Calculated properties

formula & space group & functional & result \\
\hline
KVO(PO4) & P212121 & r2SCAN+U shifted to the HSE06 gap & a-axis refractive index at 589 nm 1.59; n$_b$(589 nm) 1.69; refractive index at 589 nm for light polarized along c 1.75 \\
Li2CaNpF8 & C2 & r2SCAN & E above hull 0.0 meV/atom; energy of cohesion 5.20 eV per atom; ρ$_{calc}$ 4.98 g/cc; formation energy with SOC -3.809 eV per atom \\
Cu$_2$HfSe$_3$ & C2/m, #12 & r2SCAN shifted to the HSE06 gap & theoretical blueshift of the absorption onset from the bandgap 0.36 eV; energy at which direct absorption first reaches 10 per micrometre 2.30 eV; optical absorption coefficient for vertical transitions at a wavelength of 589 nm 7.5 per μm; theoretical maximum power conversion efficiency of a 0.5 μm thick solar cell from direct absorption 22.1 % \\
Ba$_2$Sr$_6$Ca$_3$ & R$\bar{3}$m, #166 & r2SCAN & ρ$_{calc}$ 2.54 g/cc \\
La$_3$Ni$_4$Si$_4$ & Immm, #71 & r2SCAN & compression modulus 109 GPa \\
SrAgSn3 & Cmcm & r2SCAN & interband ε$_2$ at 3 eV 15; interband ε$_2$ at 5 eV 4.4 \\
barium hexafluorotitanate (BaTiF$_6$) & R$\bar{3}$m, #166 & HSE06 & theoretical E$_g$ 6.71 eV \\
magnetoplumbite-type barium hexaferrite & - & r2SCAN+U & average QTAIM atomic volume of Ba 21.8 Å3; average QTAIM atomic volume of Fe 8.0 Å3; average QTAIM atomic volume of O 12.3 Å3 \\
VPt$_5$P & P4/mmm, #123 & r2SCAN & V spin moment magnitude (with SOC) 1.87 Bohr magnetons; total spin magnetization with SOC 2.00 μB per formula unit \\
LaRhPd$_2$Al$_4$ & R$\bar{3}$m, #166 & r2SCAN & Pd 4d PDOS per atom integrated over occupied states 9.3; DOS-weighted average of E − E$_F$ over occupied Pd 4d states -4.10 eV; Al 3p PDOS per atom integrated over occupied states 2.1; DOS-weighted average of E − E$_F$ over occupied Al 3p states -3.53 eV \\
GdBi$_2$O$_4$I & P4/mmm, #123 & r2SCAN & electric field gradient V$_{zz}$ at Gd -4.99 ×10²¹ V/m²; electric field gradient asymmetry η at the gadolinium nucleus 0.00; Gd NQCC (absolute value) 153 MHz; highest nuclear quadrupole resonance frequency of gadolinium 76.7 MHz; electric field gradient V$_{zz}$ at Bi -19.3 ×10²¹ V/m²; electric field gradient asymmetry η at the bismuth nucleus 0.00 \\
filled skutterudite YOs$_4$P$_{12}$ & - & r2SCAN & interband ε$_2$ at 3 eV 11; interband ε$_2$ at 5 eV 19 \\
WMoMn$_4$ & F$\bar{4}$3m, #216 & r2SCAN & avg. Bader charge (W) -0.08 e; avg. Bader charge (Mo) 0.19 e; avg. Bader charge (Mn) -0.03 e \\
Ba12RhPd6 & R-3 & r2SCAN & cell volume per atom 40.0 A^3/atom \\
FePd$_2$Pt$_8$ & C2/m, #12 & r2SCAN with spin–orbit coupling & anisotropy constant K 0.98 MJ/m³; anisotropy energy E$_{ani}$ 1.0 meV per magnetic atom; μ₀H_a 5.6 T; dimensionless magnetic hardness (κ) 2.53; BH_max limit 39 kJ/m³; μ₀M_spin 0.44 T \\
YSc$_2$AgO & P4/mmm, #123 & r2SCAN & O 2p PDOS per atom integrated over occupied states 4.9; DOS-weighted average of E − E$_F$ over occupied O 2p states -6.75 eV \\